Simulation summary

1. C in Fd-3m, Hg on C's site, charge +1, spin 3/2, about Td symmetry, nucleus: Hg with 4 C at 1.94 Å, part of the defect, 1.94 Å from the atom with the most spin: HSE06 (remark: the isotropic part lacks core polarization) isotropic ¹⁹⁹Hg hyperfine coupling a -1251 MHz, axial ¹⁹⁹Hg hyperfine coupling b (A∥ = a + 2b) 0.00 MHz